Computed values

Calculations on Li<sub>3</sub>Ru (space group #194) (constrained to the Mg<sub>3</sub>Ru lattice) with DFT-PBEsol yield a net spin moment of 0.3 μB per atom.